ZnSn4 [Ccce] | WC (remark: doubtful: it includes the strain energy of another functional's geometry) | formation energy: 0.1 eV per atom
CsCNSe [Pnma], (010) surface, 12.7 Å film | DFT (PBEsol) | surface energy: 0.1 J/m²
monoclinic MnAgO$_2$ [C2/m], neutral vacant Mn site, 36-atom cell | optB88-vdW (remark: not the ground state; doubtful: the moment doesn't fit the electron count, so bands are partly filled on this k-mesh) | net spin moment of the cell: 28.01 μB | largest spin moment on one atom: 3.641 μB
tetragonal Pd$_9$Zr$_2$Mg [P4/mmm], neutral vacant Zr site, 24-atom cell, from the pure elements | hybrid DFT (HSE06) (remark: doubtful: it includes the strain energy of another functional's geometry) | formation energy: 5.8 eV
orthorhombic SnSi$_2$Ge$_3$ [Pmm2], substitutional Al on the Sn site (site 2 of 2), 1 in 8 | PET-OMat-S (machine-learned potential) | substitution energy: -0.1 eV
tetragonal GaAu$_2$BaSi [P4/nmm] | DFT (r2SCAN) | lattice constant a: 4.573 Å | lattice constant c: 10.47 Å
cubic AgScFr$_2$Cl$_6$ (110) surface [Fm$\bar{3}$m], 7.3 Å film | hybrid DFT (HSE06) | mean distance to the nearest neighbour: 2.728 Å | distance between the film's outermost nuclei: 7.117 Å | shortest distance between two atoms: 2.370 Å
B19 PtV | DFT (PBEsol) | density of states within about 0.4 eV of the Fermi level: 0.990 states/eV per atom